DFT results

Q: What does HSE give for the iron–nitrogen complex (Fe_Ga–N_i) in wurtzite gallium(III) nitride in No. 186 (charge -1, spin 3/2, about Cs symmetry, nucleus: Ga with 4 N at 1.91 to 1.98 Å, 3.24 Å from the atom with the most spin, mean of 2 alike) (remark: the isotropic part lacks core polarization)?
A: The isotropic hf interaction constant a of ⁶⁹Ga is 6.93 MHz and the ⁶⁹Ga anisotropic hyperfine parameter b (A∥ = a + 2b) is 0.71 MHz.